DFT results

At the r²SCAN level, tetragonal Al4GaAg3Ca2 [P-4m2, no. 115] shows a mean Bader charge (Ca) of 1.41 e, a mean Bader charge (Ag) of -1.85 e, a mean Bader charge (Ga) of -1.07 e and a mean Bader charge (Al) of 0.95 e.
According to r²SCAN, hexagonal SnY4GeN2 [P-6m2, no. 187] has a states at Fermi level with spin-orbit coupling of 0.27 per eV per atom.
At the r²SCAN level, KRaY(BO3)2 [R3m] shows a distance to the next valence band of 0.51 eV.
According to r²SCAN, orthorhombic Ga2ZnPt [Cmcm, no. 63] has a formation energy of -0.44 eV per atom.
At the r²SCAN level, orthorhombic ScCm2TaO7 [Imma, no. 74] shows an electron density of states mass of 0.78 m_e, an effective density of conduction states at 300 K of 1.7e+19 per cm³, a distance to the next conduction band of its spin of 0.08 eV, a hole mass of 6.9 m_e, a hole density of states mass of 8.9 m_e and an effective density of valence states at 300 K of 6.6e+20 per cm³.
At the r²SCAN level, tetragonal CuNi4Y2Ge3 [P-4m2, no. 115] shows a field gradient Vzz (Y) of 1.09 ×10²¹ V/m², a field gradient's asymmetry (Y) of 0.62, a field gradient Vzz (Cu) of 2.72 ×10²¹ V/m², a field gradient's asymmetry (Cu) of 0.00, a quadrupole coupling size (Cu) of 14.5 MHz and a highest NQR line (Cu) of 7.23 MHz.
At the r²SCAN level, tetragonal Mn12Tm [I-4m2, no. 119] shows a mean Bader basin volume (Tm) of 16.4 Å³ and a mean Bader basin volume (Mn) of 15.7 Å³.
According to r2SCAN+rVV10 shifted to the HSE06 gap, tetragonal K3CsH4 [I4/mmm, no. 139] has an onset of direct absorption at 1 per μm of 3.61 eV, a calculated onset above band gap of 0.09 eV, an onset of direct absorption at 10 per μm of 4.20 eV, a direct absorption at 589 nm of 0.00 per μm and an efficiency of an ideal solar cell 0.5 μm thick by direct absorption of 0.8 %.
At the r²SCAN level, Th3P4-type Ce3S4 shows a field gradient Vzz (S) of 1.26 ×10²¹ V/m², a field gradient's asymmetry (S) of 0.22, a quadrupole coupling size (S) of 2.11 MHz and a highest NQR line (S) of 1.06 MHz.
According to r²SCAN, tetragonal Ag3NiLa4 [P4/mmm, no. 123] has an electrons per atom (filled shells, La 5d) of 2.3, a band centre from the Fermi level (filled shells, La 5d) of -1.78 eV, an electrons per atom (filled shells, La 4f) of 0.2, a band centre from the Fermi level (filled shells, La 4f) of -1.43 eV, an electrons per atom (filled shells, Ni 3d) of 8.8 and a band centre from the Fermi level (filled shells, Ni 3d) of -1.69 eV.
At the r²SCAN level, orthorhombic PtMgBa [Pnma, no. 62] shows a quadrupole coupling size (Mg) of 4.39 MHz and a highest NQR line (Mg) of 1.31 MHz.
At the r²SCAN level, tetragonal MgCaBa [P4/nmm, no. 129] shows a mean Bader charge (Ba) of 0.97 e, a mean Bader charge (Ca) of 0.95 e and a mean Bader charge (Mg) of -1.92 e.
According to r²SCAN, 99Ru Mössbauer spectroscopy of orthorhombic RuCaNa2O4 [Imma, no. 74] has an isomer shift against Ru metal (Ru) of -0.32 mm/s, a quadrupole coupling (Ru) of 0.54 mm/s, a field gradient Vzz (Ru) of 7.02 ×10²¹ V/m² and a field gradient's asymmetry (Ru) of 0.04.
According to r2SCAN shifted to the HSE06 gap, trigonal Ca2O2H2BrCl [P3m1, no. 156] has a refractive index at 589 nm (across c) of 1.74 and a refractive index at 589 nm (along c) of 1.75.
According to r2SCAN+rVV10, C26H24Cl2FeN8O10S2 [P-1] has an electrons per atom (filled shells, Fe 3d) of 6.5, a band centre from the valence band top (filled shells, Fe 3d) of -0.67 eV, an electrons per atom (filled shells, C 2p) of 2.6, a band centre from the valence band top (filled shells, C 2p) of -5.84 eV, an electrons per atom (filled shells, O 2p) of 4.6 and a band centre from the valence band top (filled shells, O 2p) of -4.76 eV.
At the r²SCAN level, tetragonal Zn4Rh [I4/m, no. 87] shows an interband ε2 (3 eV) of 14 and an interband ε2 (5 eV) of 7.9.
According to r²SCAN, Sr2CuO2Br [R-3m] has a field gradient Vzz (Sr) of 10.3 ×10²¹ V/m², a field gradient's asymmetry (Sr) of 0.00, a quadrupole coupling size (Sr) of 75.7 MHz, a highest NQR line (Sr) of 12.6 MHz, a field gradient Vzz (Cu) of -10.1 ×10²¹ V/m² and a field gradient's asymmetry (Cu) of 0.00.
At the r²SCAN level, tetragonal AgNi6Cr [P4/mmm, no. 123] shows a bulk modulus of 183 GPa.
According to r²SCAN, triclinic Bi6MgO20As4 [P-1, no. 2] has a mean Bader basin volume (Bi) of 19.0 Å³, a mean Bader basin volume (Mg) of 5.4 Å³, a mean Bader basin volume (As) of 7.8 Å³ and a mean Bader basin volume (O) of 14.7 Å³.
According to r²SCAN, YZrS3 [Pnma] has a volume of 20.0 Å³ per atom.
At the r²SCAN level, hexagonal PdCeP [P6_3/mmc, no. 194] shows a reflectance (450 nm) of 40 %, a reflectance (550 nm) of 48 %, a reflectance (633 nm) of 49 % and a reflectance (650 nm) of 50 %.
At the r²SCAN level, Ni8Sn [I4/mmm] shows an elastic constant (C11) of 330 GPa, an elastic constant (C12) of 100 GPa, an elastic constant (C13) of 158 GPa, an elastic constant (C33) of 271 GPa, an elastic constant (C44) of 116 GPa and an elastic constant (C66) of 48.4 GPa.
At the r²SCAN level, Cu2PdAl [F-43m] shows an absorption of a small sphere in water (400 to 700 nm) of 40 μm²/μm³ and an absorption of a small sphere in water (700 to 1350 nm) of 0.69 μm²/μm³.
According to r2SCAN+rVV10, triclinic C26H26Cu2N8O8 [P-1, no. 2] has an electrons per atom (filled shells, N 2p) of 3.3, a band centre from the valence band top (filled shells, N 2p) of -5.53 eV, an electrons per atom (filled shells, H 1s) of 0.7 and a band centre from the valence band top (filled shells, H 1s) of -6.50 eV.